Within DFT (r2SCAN), AlHfC (P3, trigonal) is found to have a volume of 14 Å^3/atom. Al2Fe3B2 (Cmmm, orthorhombic) was studied in DFT (r2SCAN), where its volume equals 10 Å^3/atom. Pd6CoB3 (P63mc, hexagonal) was studied in DFT (r2SCAN), where its volume equals 12 Å^3/atom. InAu2LaO4 (P-1, triclinic) was studied in DFT (r2SCAN), where its volume equals 15 Å^3/atom. Within r²SCAN+rVV10, Nb3Rh2As2 (C2/m) is found to have a volume of 16 Å^3/atom. Within DFT (r2SCAN), Be3CrMo2N6 (Cm) is found to have a volume of 8 Å^3/atom. Cu4SO4Se (P21/m, monoclinic) was studied in r²SCAN+rVV10, where its volume equals 13 Å^3/atom. GeSi2P4 (P-42m) was studied in r²SCAN+rVV10, where its volume equals 19 Å^3/atom.